CaCeCoO₄ in Aem2
functional: DFT (LDA)
computed VBM–CBM gap: 0.00 eV

A-type Y₂O₃ in P3̄m1
functional: hybrid DFT (HSE06)
computed VBM–CBM gap: 5.74 eV
expt.: Y2O3 (cubic, Ia-3): band gap = 5.6 eV

InSb in Immm, under biaxial strain of -1.5% in the (100) plane, other dimensions fixed
functional: DFT-PBE
computed VBM–CBM gap: 0.00 eV
expt.: unstrained InSb (ZnS type, F-43m): band gap = 0.17 eV (298 K)

In₇P₄As₃ in Cm
functional: PBE0
computed VBM–CBM gap: 1.62 eV